Computed values

SrCd2Si2 (space group P-3m1), on the lattice of SrAl2Si2 by r2SCAN meta-GGA => ⟨d_NN⟩ 2.681 Å, average distance from the Cd site to its 4 nearest neighbors 2.609 Å
Ge7Si (space group P3m1), +3% biaxial strain in the (0001) plane, other dimensions held by DFT (PBEsol) => ⟨d_NN⟩ 2.474 Å, shortest center-to-vertex distance in the Si coordination polyhedron 2.421 Å, longest Si–X distance (X = first-shell neighbor) 2.488 Å
CoCl₂, nanosheet, +2.4% biaxial strain in its plane by DFT (PBE) => ⟨d_NN⟩ 2.463 Å, thickness excluding van der Waals radii 2.575 Å, shortest center-to-vertex distance in the Cl coordination polyhedron 2.463 Å, longest Cl–X distance (X = first-shell neighbor) 2.463 Å
TiV2NbO8 (space group Cmm2), -3% uniaxial strain along [001], other dimensions held by DFT (PBEsol) => ⟨d_NN⟩ 1.910 Å, shortest center-to-vertex distance in the Ti coordination polyhedron 1.930 Å, longest Ti–X distance (X = first-shell neighbor) 1.959 Å
SbGaSe2Te, sheet, -0.5% biaxial strain in its plane by DFT (PBEsol) => ⟨d_NN⟩ 2.742 Å, thickness excluding van der Waals radii 6.599 Å, shortest center-to-vertex distance in the Sb coordination polyhedron 2.908 Å, longest Sb–X distance (X = first-shell neighbor) 2.924 Å
TaNbN2 (space group P-6m2), +2% uniaxial strain along [0001], other dimensions held by DFT (PBE) => ⟨d_NN⟩ 2.252 Å, shortest center-to-vertex distance in the N coordination polyhedron 2.250 Å, longest N–X distance (X = first-shell neighbor) 2.256 Å
TaAg (space group P4/nmm), +4.5% shear strain between [110] and [001] by r2SCAN meta-GGA => ⟨d_NN⟩ 2.748 Å, shortest center-to-vertex distance in the Ta coordination polyhedron 2.748 Å, longest Ta–X distance (X = first-shell neighbor) 3.403 Å
In₂GeSiO₇ (space group Pm), on the lattice of Y2GeSiO7 by DFT (PBE) => ⟨d_NN⟩ 1.778 Å, average distance from the In site to its 7 nearest neighbors 2.384 Å
HfPtSe4 (space group P2/m), +2% biaxial strain in the (100) plane, other dimensions held by PBE+D3(BJ) => ⟨d_NN⟩ 2.584 Å, shortest center-to-vertex distance in the Hf coordination polyhedron 2.667 Å, longest Hf–X distance (X = first-shell neighbor) 2.687 Å
Cd₂AsI, nanosheet by DFT (PBE) => ⟨d_NN⟩ 2.709 Å, thickness excluding van der Waals radii 4.138 Å, lattice parameter a 4.554 Å, average distance from the I site to its 3 nearest neighbors 3.045 Å
YAl₃O₆ (space group R3), on the lattice of ScAl3O6 by DFT (PBEsol) => ⟨d_NN⟩ 1.885 Å, average distance from the Y site to its 6 nearest neighbors 2.268 Å
CrRuAs2 (space group Pmc21), on the lattice of CrFeAs2 by DFT (PBEsol) => ⟨d_NN⟩ 2.375 Å, average distance from the Ru site to its 6 nearest neighbors 2.457 Å